| Crystal | Space group | System | Functional | Volume [Å³/atom] |
|---|---|---|---|---|
| LuYSe2F2 | R-3m | -1.6% biaxial strain in the (0001) plane | r²SCAN+D3(BJ) | 19.8 |